Simulation summary

Crystal; Space group; Case; Method; Remark; Result
cubic diamond (C); -; substitutional Li (LiC), net spin 1 μB at charge -2 and 0 μB at charge -3; HSE06 + one-dimensional multiphonon theory; "an unsure charge correction; other routes probably dominate; the repulsion is overstated; such values missed their lab check badly, and real capture can be far faster"; "electron-capture cross section of the -2 charge state at 300 K, direct multiphonon process 1.5e-24 cm²; electron-capture cross section of the -2 charge state at 450 K, direct multiphonon process 2.3e-23 cm²; electron capture coefficient Cn at 300 K by direct multiphonon capture, initial charge state -2 2.6e-17 cm³/s"
2H-WS2; -; Cl atom occupying a S lattice site adjacent to a Ta atom occupying a W lattice site (ClS–TaW), 2H polytype, at the measured lattice, charge 0, atom: Cl with 2 W at 2.47 Å, 1 Ta at 2.50 Å and 4 S at 3.14 to 3.17 Å, part of the defect; PBEsol ΔSCF on r2SCAN geometries; such values missed their lab check, which had only other elements; Cl 2p core-level binding energy shift relative to substitutional Cl on the S site in charge state +1 -0.56 eV
Mn/Ru(10-10) (single adatom); -; -; transition-state theory on r2SCAN+rVV10 with PBEsol's prefactor; "this method missed its lab check on barriers; the slab's magnetism may be an artefact"; "surface-diffusion hop rate per path, second-lowest-barrier direction, 25 °C 0.00013 s⁻¹; surface-diffusion hop rate per path, second-lowest-barrier direction, 100 °C 0.24 s⁻¹; surface-diffusion hop rate per path, second-lowest-barrier direction, 250 °C 1300 s⁻¹; surface-diffusion hop rate per path, second-lowest-barrier direction, 400 °C 160000 s⁻¹"
Cl-covered Ge(110); -; "reaction AsH3(g) + Cl* → AsH2* + HCl(g) (exchange with a surface group; the two bonds swap partners) at a surface Ge atom, 1.36 nm² cell"; RPBE//r2SCAN+rVV10; "not checked against measurements; includes the strain of a crowded layer"; "activation barrier from the adsorbed state 2.78 eV; TS energy vs. separated reactants 2.84 eV; Ea,rev (from adsorbed products) 2.83 eV; overall activation energy, largest rise from any state to a later one, with desorption included 2.84 eV"
hydroxylated monoclinic HfO2(-111), with 2.3 terminal OH, 2.3 bridging OH and 2.3 H2O per nm²; -; "C atom (bonded to O and 2 C; one of 2 alike) of intact adsorbed acetylacetone (enol), coverage 0.76 per nm²"; r2SCAN on r2SCAN+rVV10 geometries; at best metastable, as a reacted form is lower; "net Bader charge of the carbon atom in the ground state 0.79 e; max–min spread in initial-state C 1s chemical shifts among like atoms 0.09 eV"
gas-phase conversion of RhCl3 to Rh(SiCl3)Cl2 via silylation by SiHCl3 with release of HCl; -; -; transition-state theory with Eckart tunneling on ωB97M-V//ωB97X-D3(BJ); "not checked against measurements; a ground state's spin is unsure; overstated, as the saddle lies below the reactants"; "high-pressure-limit log₁₀(reaction efficiency per collision) at 100 °C 0.0; high-pressure-limit log₁₀(reaction efficiency per collision) at 200 °C -0.1; high-pressure-limit log₁₀(reaction efficiency per collision) at 300 °C -0.6; high-pressure-limit log₁₀(reaction efficiency per collision) at 400 °C -1.1"
single N adatom on a bare TiO2 anatase (101) slab; -; -; HSE06//r2SCAN+rVV10; "the same calculation in r2SCAN+rVV10 missed its lab check on barriers; it may desorb before it hops"; hopping barrier in the direction with the second-lowest diffusion barrier 2.873 eV
CoAl; Pm-3m, #221; under a constant hydrostatic pressure of 4 GPa, in tension along [100], other stresses relaxed, stress and strain counted from the hydrostatic state; r²SCAN; "run without spin, though a magnetic state lies lower at the highest stress; past the first instability in r2SCAN"; "H(ε = 42.5%) − H(ε = 0) in tension 589.8 meV atom⁻¹; H(ε = 45%) − H(ε = 0) in tension 649.6 meV atom⁻¹; H(ε = 47.5%) − H(ε = 0) in tension 712.1 meV atom⁻¹; H(ε = 50%) − H(ε = 0) in tension 777.0 meV atom⁻¹; H(ε = 52.5%) − H(ε = 0) in tension 843.7 meV atom⁻¹; H(ε = 55%) − H(ε = 0) in tension 912.1 meV atom⁻¹"
MgZnO2 (Pmc21) with Nb on 12.5% of the Mg sites (2.6×10²¹ cm⁻³); -; ordered alloy, periodic array of neutral dopants, at the undoped r2SCAN lattice, no spin-orbit coupling; TASK on r2SCAN geometries; "not checked against measurements; one dopant per cell can't show mixed charge states"; number of conduction electrons per impurity atom 1
O_i defect in amorphous In-Zn oxide, cation ratio In:Zn = 2:1; -; at a site where it rests at charge 0 as a peroxide ion, with O bonded to In at 2.26 Å, In at 2.31 Å, In at 2.34 Å, and O bonded to In at 2.22 Å, In at 2.33 Å, Zn at 2.47 Å; DD-PBE0; "a learned potential made the glass; not checked against measurements, and a related check on crystals missed; a single hole may be bound too weakly; one site in one model; includes a lasting rearrangement of the glass"; effective correlation energy U -0.71 eV
GaAs (F-43m) with Pb replacing 1.56% of the Ga atoms (3.4×10²⁰ cm⁻³); -; periodic array of neutral dopants, at the undoped r2SCAN lattice, no spin-orbit coupling; TASK on r2SCAN geometries; not checked against measurements; "theoretical mean energy of the majority-spin Pb s level in the gap relative to the VBM 1.35 eV; theoretical majority-spin Pb s in-gap band minimum relative to the VBM 1.24 eV; theoretical E_top of the majority-spin Pb s gap level − E_VBM 1.42 eV; filling of the majority-spin Pb s level in the gap 93 %; Pb weight of the majority-spin Pb s gap level 27 %"
substitutional chlorine impurity (Cl_O) in amorphous In-Ga-Zn-O of composition In:Ga:Zn = 2:1:2; -; at an O site originally bonded to Ga at 1.94 Å, Zn at 1.98 Å, Zn at 1.99 Å, In at 2.22 Å; HSE06; "a learned potential made the glass; not checked against measurements; one site in one model"; Fermi level, counted upwards from the conduction band minimum, at which the ion takes two electrons and parts into a neutral O vacancy and a distant ion (charge +1) 0.88 eV